r2SCAN+D3(BJ) predicts that C2I4O2Pt2 (C2/c) (-1.5% biaxial strain in the (001) plane) (remark: doubtful) has an effective mass of electrons of 1.98 mₑ.
r²SCAN predicts that silver(III) oxide (Fdd2, no. 43) (ε_biax = -2% in the (100) plane) has an effective mass of electrons of 0.88 mₑ.
HSE06 predicts that Rb2LiMnH6 (P-3m1, no. 164) has an effective mass of electrons of 0.99 mₑ.
HSE06+D3 predicts that phosphoric acid (Cm, no. 8) (external pressure of 4 GPa) has an effective mass of electrons of 0.49 mₑ.
LDA predicts that CF5NS2 (P-1) (+2% biaxial strain in the (100) plane, other dimensions held) (remark: doubtful) has an effective mass of electrons of 5.56 mₑ.
MS-PBEl gives Ba2SrSn2O7 (I4/mmm, no. 139) (external pressure of 5 GPa) an effective mass of electrons of 0.37 mₑ.
r2SCAN+D3(BJ) gives In2Se5 (Cc, no. 9) (-3% uniaxial deformation along [100]) an effective mass of electrons of 0.34 mₑ.
LDA predicts that GaBr2 (C2/m) (at 6 GPa) has an effective mass of electrons of 0.27 mₑ.
LDA predicts that C2H6O6 (P2_1/c, no. 14) has an effective mass of electrons of 3.61 mₑ.
r2SCAN+D3(BJ) predicts that C6H8B2O4 (P-1) (+1.2% biaxial strain in the (010) plane) has an effective mass of electrons of 1.30 mₑ.
rVV10 predicts that C7H3IN4 (P2_1, no. 4) has an effective mass of electrons of 5.42 mₑ.
r²SCAN gives TlCu2InCl6 (R-3, no. 148) an effective mass of electrons of 0.48 mₑ.
PBEsol gives Sc3IrO6 (R-3, no. 148) (ε_biax = -0.5% in the (0001) plane) an effective mass of electrons of 2.57 mₑ.
r²SCAN gives CaGeAs2O8 (C2/m, no. 12) an effective mass of electrons of 0.45 mₑ.
HSE06+D3 gives C34H54Se2 (P-1) (remark: doubtful) an effective mass of electrons of 5.40 mₑ.
r2SCAN+rVV10 gives SrCaHf2O6 (I-42m, no. 121) an effective mass of electrons of 0.79 mₑ.